crystal, space group, case, method, result
Ba2AlGaSi2H2, No. 8, -, DFT-LDA, reciprocal of the direction-averaged inverse hole effective mass 0.636 m_0; energy relative to the composition-weighted average of BaGaSiH and BaAlSiH in their P3m1 forms 1.046 meV/atom
SrMg2N2, P-3m1, "+1.6% biaxial strain in the (0001) plane, other dimensions held", DFT (PBEsol), average nearest-neighbor distance 2.302 angstrom; distance from magnesium to the closest atom in its first coordination shell 2.190 angstrom; longest Mg bond length in the first coordination shell 2.233 angstrom